Computed values

Crystal; Symmetry; Theory; Average nearest-neighbor distance at the 5-coordinate Cr site [Å]
CrMoO6 (chromium molybdenum oxide); No. 11; rVV10; 1.813
WCr3O12 (tungsten chromium oxide); No. 6; rVV10; 1.825